{"compound": "D022 vanadium trialuminide", "space_group": "I4/mmm", "method": "PBEsol", "density of states within about 0.4 eV of the Fermi energy [states/eV per atom]": 0.286}
{"compound": "TaFe2", "space_group": "P63/mmc", "system": "Nb substituting for Ta, 1 in 12", "method": "r²SCAN", "density of states within about 0.4 eV of the Fermi energy [states/eV per atom]": 0.905, "spin polarization around the Fermi energy [%]": 19.43, "total magnetization of the cell [μ_B]": 48.85, "maximum local spin moment [μ_B]": 2.433}